A neutral Ir vacancy in IrNiSi (P4/nmm) (24-atom supercell) was studied in PBEsol+DMFT, where its largest lasting moment of a d shell in the paramagnet equals 0.096 μB and its largest instantaneous moment of a d shell equals 0.992 μB.
A neutral Fr vacancy in FrGaP (Immm) (pure-element reservoirs, 30-atom supercell) was studied in r²SCAN+SOC, where its defect formation energy equals 1.69 eV.
a TaFeGe(10-10) slab (P-62m) (film thickness 5.4 Å) was studied in PBEsol, where its surface energy equals 2.88 J/m2.
a Cu3Ge(100) slab (I4/mmm) (film thickness 11.0 Å) was studied in r²SCAN, where its theoretical band gap equals 0.00 eV.